When the reaction Hthd → thd* + H* (by O-H scission, opening one of the surface's Si-O bonds; Hthd = 2,2,6,6-tetramethyl-3,5-heptanedione (enol)) on methylated amorphous SiO2 (a model of SiOCH), with 2.8 Si-CH3 and 1.4 OH per nm² (1.45 nm² cell, gas at 10 Pa) is calculated with transition-state theory on ωB97M-V//r2SCAN+rVV10 (remark: r2SCAN+rVV10 missed its lab check on sticking probabilities; one patch of a glass that a learned potential made; the product can fall back, so it assumes a further step that takes 1 s; the slab may have a lower form; with estimated vibrations), the log10 of the net rate per site in s⁻¹, ignoring competing reactions (150 °C) is -13.3, the log10 of the net rate per site in s⁻¹, ignoring competing reactions (250 °C) is -13.8, the log10 of the net rate per site in s⁻¹, ignoring competing reactions (350 °C) is -14.2 and the log10 of the net rate per site in s⁻¹, ignoring competing reactions (450 °C) is -14.4.
When the reaction [C5H7O2]* + Hf(OiPr)4 → OiPr* + [C5H7O2]Hf(OiPr)3 (Hf(OiPr)4 = tetraisopropoxohafnium) at a full inhibitor layer of acetylacetone (enol) (bound by Hacac + NH2* → C5H7O2* + NH3; 3.4 per nm²), less one molecule per cell, on a-Si3N4 with 4.3 NH2/nm² and 4.3 NH/nm² (at a gas pressure of 10 Pa, in a 1.16 nm² simulation cell) is calculated with transition-state theory on optB88-vdW//r2SCAN+rVV10 (remark: not checked against measurements; crowded by its periodic images; its edge-sharing tetrahedra may be unusually reactive; one patch of a glass that a learned potential made; the slab has a lower form; with estimated vibrations), the log10 of the net rate per site in s⁻¹, ignoring competing reactions (150 °C) is -22.0, the log10 of the net rate per site in s⁻¹, ignoring competing reactions (250 °C) is -19.0 and the log10 of the net rate per site in s⁻¹, ignoring competing reactions (350 °C) is -16.9.
We ran transition-state theory on ωB97M-V//r2SCAN+rVV10 on the reaction GeH4 → GeH3* + H* on amorphous Al2O3 with 7.2 OH per nm² (1.11 nm² cell, gas at 10 Pa) (remark: r2SCAN+rVV10 missed its lab check on sticking probabilities; includes a surface proton's move; one patch of a glass that a learned potential made; the product can fall back, so it assumes a further step that takes 1 s; the slab has a lower form; with estimated vibrations) and found that its log10 of the net rate per site in s⁻¹, ignoring competing reactions (150 °C) is -20.3, its log10 of the net rate per site in s⁻¹, ignoring competing reactions (250 °C) is -18.6, its log10 of the net rate per site in s⁻¹, ignoring competing reactions (350 °C) is -17.5 and its log10 of the net rate per site in s⁻¹, ignoring competing reactions (450 °C) is -16.7.
We ran transition-state theory on r2SCAN+rVV10 on the reaction [C5H14NSi]* + RuCpEt(CO)2 → Et* + [C5H14NSi]Ru(C5H5)(CO)2* (RuCpEt(CO)2 = dicarbonyl(cyclopentadienyl)(ethyl)ruthenium) at a full inhibitor layer of (dimethylamino)trimethylsilane (bound by SiMe3(NMe2) → SiC5H14N* + ½ H2; 1.9 per nm²) on bare Ru(0001) (1.57 nm² cell, gas at 10 Pa) (remark: not checked against measurements; from a constrained structure, not a true saddle; the final products' energy is unknown; with estimated vibrations) and found that its log10 of the net rate per site in s⁻¹, ignoring competing reactions (150 °C) is -35.7, its log10 of the net rate per site in s⁻¹, ignoring competing reactions (250 °C) is -29.5 and its log10 of the net rate per site in s⁻¹, ignoring competing reactions (350 °C) is -25.2.